Calculated properties

| compound | space group | case | functional | remark | result |
|---|---|---|---|---|---|
| SiOCH model surface of methylated a-SiO$_2$ (2.8 Si-CH$_3$/nm², 1.4 OH/nm²) | - | reaction O-H* + Ru(EtCp)2 → O-Ru(EtCp)* + EtCpH (Ru(EtCp)2 = bis(ethylcyclopentadienyl)ruthenium) at a full inhibitor layer of (dimethylamino)dimethyl(3,3,3-trifluoropropyl)silane (bound by SiMe2(C2H4CF3)(NMe2) + H* → SiC5H10F3* + C2H7N; 0.7 per nm²), cell footprint 1.45 nm², gas pressure set to 10 Pa | transition-state theory on rev-vdW-DF2//r2SCAN+rVV10 | not checked against measurements; an unconfirmed saddle; includes a rearrangement of the surface; one patch of a glass that a learned potential made; the slab may have a lower form; with estimated vibrations | log10 of the net rate per site in s⁻¹, ignoring competing reactions (150 °C) -24.8; log10 of the net rate per site in s⁻¹, ignoring competing reactions (250 °C) -19.5; log10 of the net rate per site in s⁻¹, ignoring competing reactions (350 °C) -16.2 |
| dissociative attachment of a free electron to CF$_3$COOH (gas phase, products CF$_2$C(O)OH⁻ and F) | - | parent molecule: trifluoroacetic acid | PBE0-D3(BJ)//ωB97X-D3(BJ) | not checked against measurements | thermochemical threshold energy at 0 K 3.31 eV |
| gaseous TaH2F | - | name: fluorodihydridotantalum | B2GP-PLYP-D3(BJ)//ωB97X-D3(BJ) | the singlet is spin-contaminated, so the true gap is probably about twice this | electronic energy of the singlet relative to the triplet 0.20 eV |
| a single Mo adatom at a close-packed step of fcc Co(100) | - | - | transition-state theory on RPBE | the same calculation in r2SCAN+rVV10 missed its lab check on barriers; the adatom is metastable, as it's lower once it enters or rearranges the surface | rate per path of hopping on the terrace (25 °C) 1.4 s⁻¹; rate per path of hopping on the terrace (100 °C) 400 s⁻¹; rate per path of hopping on the terrace (250 °C) 250000 s⁻¹; rate per path of hopping on the terrace (400 °C) 8.7e+06 s⁻¹ |
| MgO | Fm-3m | interstitial Fe, charge +1, 3 unpaired electrons, no free-carrier scattering, 1e20 defects/cm³ | HSE06 (partly with r2SCAN force constants) + T-matrix and Boltzmann transport | the same calculation in r2SCAN missed its lab check on dopants that give free carriers; the defect's scattering is probably a little low; leaves out scattering by the defect's spin or reorientation; rough, as an atom is too loosely held to be harmonic | lattice thermal conductivity at 300 K (free paths limited by boundaries to 20 nm) 14.1 W/(m K); lattice thermal conductivity at 300 K (free paths limited by boundaries to 100 nm) 20.3 W/(m K); lattice thermal conductivity at 300 K (free paths limited by boundaries to 1000 nm) 25.4 W/(m K) |
| bare Ru(0001) | - | tricarbonyl(trimethylenemethane)ruthenium adsorbed on a full inhibitor layer of methanesulfonic acid (bound by MeSO3H → CH3SO3* + ½ H2; 5.7 per nm²), less one molecule per cell,, 1.57 nm² cell | transition-state theory on r2SCAN+rVV10 | not checked against measurements; with estimated vibrations | Arrhenius activation energy of molecular desorption (250 °C) 0.55 eV; log10 of the prefactor of molecular desorption in s⁻¹ (250 °C) 17.6; log10 of the rate constant of molecular desorption in s⁻¹ (150 °C) 11.0; log10 of the rate constant of molecular desorption in s⁻¹ (250 °C) 12.3 |
| hydroxylated m-HfO$_2$($\bar{1}$11) with terminal and bridging OH coverages of 2.3 and 2.3 nm⁻² | - | surface Hf atom (bonded to 6 O, and to O of the adsorbate; 1.8 Å below the adsorbate-free surface's top heavy atom; one of 2 alike) beside reacted BuPO3H2 (split into C4H10O3P (on Hf) and H (on O)), areal coverage of 0.76 per square nanometer | HSE06 ΔSCF on r2SCAN+rVV10 geometries | its lab check passed, but had no case like this; its calibration, in a metal, may not carry over; other products may be lower; less sure for a transition metal in a compound | core-level Hf 4f7/2 binding energy (from the vacuum level of the adsorbate-free surface, calibrated to one measured line) 21.44 eV |
| anatase TiO2 | I41/amd | Sn on Ti's site, in its lowest form at each charge | hybrid DFT (HSE06) | the supercell may bias an open shell's anisotropy; not checked against measurements | transition level above the valence band top at a hydrostatic volume change of -1.5% (+1/0) 0.575 eV; transition level above the valence band top at -2% biaxial strain in the (001) plane (+1/0) 0.581 eV; transition level above the valence band top at -1% strain under uniaxial stress along [100] in the most favourable orientation (+1/0) 0.629 eV |
| CH$_3$CH(CH$_2$)CH$_3$ transfer from Al(CH$_3$CH(CH$_2$)CH$_3$)3Cl* to the Al/Ir-terminated IrAl(110) surface to give Al(CH$_3$CH(CH$_2$)CH$_3$)2Cl* and CH$_3$CH(CH$_2$)CH$_3$* | - | - | r2SCAN+rVV10//rev-vdW-DF2 | this method puts whole depositions too far uphill; a bond is so stretched that an adsorbate may be little more than its pieces; an adsorbate has partly split | reaction energy (each species adsorbed separately) -1.52 eV |
| monoclinic Al$_3$N$_4$Y | Cm | Na$_{i}$ defect, ordered phase of the alloy | hybrid DFT (HSE06) | - | distance from the Na atom to its nearest neighbour, N (charge +1) 2.30 Å |
| low-density a-InGaZnO$_4$ (ρ = 4.75 g/cm³) | - | Ga atom (bonded to 4 O at 1.81 to 1.91 Å) (the highest in coupling of 3 such), no defects, quench #6 | DFT (r2SCAN) | such values missed their lab check; a learned potential made the glass | quadrupole coupling C_Q of ⁷¹Ga 17.9 MHz; field-gradient asymmetry η 0.73 |
| tetragonal IrO$_2$ | P4$_2$/mnm | vacancy-mediated migration of Ru, occupying the Ir lattice site, associated with a missing Ir atom | PBEsol on r2SCAN geometries | the same calculation in r2SCAN missed its lab check; a lower path may be missing | activation energy of diffusion at a fixed vacancy concentration 4.47 eV |
| amorphous phase of In-Ga-Zn-O with 3:2:1 cation stoichiometry | - | O atom (bonded to 2 In and 1 Ga at 1.85 to 2.21 Å), no defects, quench #2 | r2SCAN with semicore states | such values missed their lab check; a learned potential made the glass | quadrupole coupling C_Q of ¹⁷O 4.20 MHz |
| the aqueous cleavage of the Si-O bond of Si(OH)2-O in the ring Si(OH)2O(Si(OH)2O) (a cluster model of strained SiO2) by HF with H3O⁺ | - | 3 further explicit waters, etchant at 1 mol/L, its parts already together, associative path | PBE0-D3(BJ)/SMD//B3LYP-D4 | this method missed its lab check; a structure keeps a stray imaginary mode | Gibbs energy of the second transition state relative to the separated reactants (Si-O breaks and 3 H transfers, 25 °C) 8.1 kJ/mol |
| La on Zr's site in a stack of orthorhombic Hf0.5Zr0.5O2 between W(001) electrodes with 6.0 more O per nm² | - | distance 2.7 Å to the electrode's outermost atomic plane, interface 1, bonds to 7 O, 7.5×10¹³ cm⁻² | DFT (r2SCAN) | one site in one model | number of Bader electrons that the electrode gains from the defect -0.62; length of the La atom's shortest bond, to O 2.3 Å; Bader charge of the La atom 2.09 e |
| HfO$_2$ + 12.5 at.% Al + 12.5 at.% Nb (cation basis), orthorhombic Pbca, antipolar | - | cell and ions relaxed to zero stress, single Hf$_{24}$Al$_4$Nb$_4$O$_{64}$ SQS cell | r2SCAN+rVV10 | not checked against measurements | shortest edge of the pseudocubic cell 4.930 Å; middle edge of the pseudocubic cell 5.005 Å; longest edge of the pseudocubic cell 5.158 Å |